Computed values

At the ωB97X-D3(BJ) level, gaseous RuI(CO)4⁺ (singlet, cation of: tetracarbonyliodoruthenium) shows an interatomic distance d(Ru-I) of 2.554 Å, a shortest center-to-ligand Ru-C distance of 1.870 Å, a center-to-ligand d<sub>max</sub>(Ru–C) of 2.001 Å, a smallest angle subtended at ruthenium by two bonded carbon atoms of 90 deg, a widest angle at ruthenium between two Ru–C bonds of 171 deg and a narrowest C–Ru–I angle of 85 deg.